Calculated properties

Task: estimate the r2SCAN, with a core hole result for TmIrSn (P-62m).
Answer: mean Ir 4f7/2 binding energy with a core hole 59.56 eV and range of the Ir 4f7/2 binding energies over the sites 0.38 eV